At the LAK on r2SCAN geometries level, a Ga atom (bonded to 5 O; 3.44 Å from the defect) at an O vacancy with one H 2.0 Å away (charge -1; as H on metal; the missing O was bonded to 1 In and 2 Ga; the metals nearest to the vacant site are In at 1.5 Å, Ga at 2.0 Å, Ga at 2.6 Å, Zn at 3.3 Å and Ga at 3.4 Å) in amorphous phase of In-Ga-Zn-O with 2:3:1 cation stoichiometry (remark: such values missed their lab check; a learned potential made the glass; it may ionize in a larger cell; metals trap two of the electrons, and in HSE06 such forms are almost never as stable as charge +1) shows a gallium-71 quadrupolar coupling C_Q of -21.3 MHz.
According to HSE06 on r2SCAN geometries, a Ga atom (with a share of the trapped electrons; neighbours O at 1.94, 1.95, 2.03 and 2.05 Å; nearest metal Ga at 2.47 Å; 2.64 Å from the defect) at interstitial H (charge -1; as a hydroxyl; nearest metals Zn at 2.4 Å, Zn at 2.5 Å, Ga at 2.6 Å, Zn at 2.7 Å and Ga at 2.9 Å) in a-GaZnO (Ga:Zn = 1:1) (remark: such values missed their lab check; a learned potential made the glass; metals trap two of the electrons) has a gallium-71 quadrupolar coupling C_Q of -28.4 MHz and an electric-field-gradient (EFG) asymmetry η of 0.62.
According to r²SCAN, a Ga atom (bonded to 4 O; 2.73 Å from the defect) at an O vacancy (charge +2; the missing O was bonded to 3 Ga; nearest metals Ga at 2.7 Å, Ga at 2.7 Å, Ga at 3.3 Å, Zn at 3.3 Å and Ga at 3.3 Å) in a-GaZnO (Ga:Zn = 2:1) (remark: such values missed their lab check; a learned potential made the glass) has a gallium-71 quadrupolar coupling C_Q of 31.4 MHz and an electric-field-gradient (EFG) asymmetry η of 0.65.
At the r2SCAN with semicore states level, a Ga atom (bonded to 5 O at 1.86 to 2.09 Å) in amorphous phase of In-Ga-Zn-O with 1:4:1 cation stoichiometry (defect-free quenched configuration #7) (remark: such values missed their lab check; a learned potential made the glass) shows a gallium-71 quadrupolar coupling C_Q of -11.0 MHz.
At the HSE06 on r2SCAN geometries level, a Ga atom (bonded to 5 O; to 6 O without the defect; 1.75 Å from the defect) at an O vacancy (charge 0; the missing O was bonded to 3 Ga; nearest metals Ga at 1.6 Å, Ga at 1.7 Å, Ga at 1.8 Å, Ga at 3.2 Å and Ga at 3.4 Å) in Ga2O3 with an amorphous structure (remark: such values missed their lab check; a learned potential made the glass) shows a gallium-71 quadrupolar coupling C_Q of -10.3 MHz.
At the r²SCAN level, a Ga atom (neighbours O at 1.82, 1.87 and 1.92 Å; H at 1.62 Å; nearest metal In at 2.96 Å; 1.62 Å from the defect) at an O vacancy holding one H (charge +1; as H on metal; the missing O was bonded to 3 In and 1 Ga; nearest metals Ga at 1.7 Å, In at 2.4 Å, In at 2.4 Å, In at 2.8 Å and Zn at 3.5 Å) in amorphous phase of In-Ga-Zn-O with 5:1:6 cation stoichiometry (remark: such values missed their lab check; a learned potential made the glass) shows a gallium-71 quadrupolar coupling C_Q of 18.1 MHz and an electric-field-gradient (EFG) asymmetry η of 0.76.
At the LAK on r2SCAN geometries level, a Ga atom (bonded to 4 O; 3.25 Å from the defect) at an O vacancy holding one H (charge -1; as H on metal; the missing O was bonded to 2 In and 2 Zn; nearest metals Zn at 1.9 Å, In at 2.1 Å, Zn at 2.7 Å, In at 3.0 Å and Ga at 3.2 Å) in amorphous phase of In-Ga-Zn-O with 1:1:2 cation stoichiometry (remark: such values missed their lab check; a learned potential made the glass; metals trap two of the electrons, and in HSE06 such forms are almost never as stable as charge +1) shows a gallium-71 quadrupolar coupling C_Q of 16.2 MHz.
According to r²SCAN, a Ga atom (bonded to 4 O; to 5 O without the defect; 3.83 Å from the defect) at interstitial H (charge -1; as a hydroxyl; nearest metals Ga at 2.3 Å, Ga at 2.5 Å, Ga at 2.6 Å, Ga at 2.7 Å and Ga at 2.7 Å) in amorphous In-Ga oxide (In:Ga = 1:5) (remark: such values missed their lab check; a learned potential made the glass; metals trap two of the electrons, and in HSE06 such forms are almost never as stable as charge +1; includes a lasting rearrangement of the glass) has a gallium-71 quadrupolar coupling C_Q of -23.2 MHz and an electric-field-gradient (EFG) asymmetry η of 0.86.
At the LAK on r2SCAN geometries level, a Ga atom (bonded to 5 O at 1.88 to 2.04 Å) in a-GaZnO (Ga:Zn = 5:1) (defect-free quenched configuration #5) (remark: such values missed their lab check; a learned potential made the glass) shows a gallium-71 quadrupolar coupling C_Q of 14.0 MHz.
At the HSE06 on r2SCAN geometries level, a Ga atom (bonded to 5 O; 3.61 Å from the defect) at an O vacancy (charge 0; the missing O was bonded to 3 Ga; nearest metals Ga at 1.5 Å, Ga at 1.6 Å, Ga at 2.6 Å, In at 3.1 Å and Ga at 3.4 Å) in a-InGaO (In:Ga = 1:2) (remark: such values missed their lab check; a learned potential made the glass) shows a gallium-71 quadrupolar coupling C_Q of -17.5 MHz.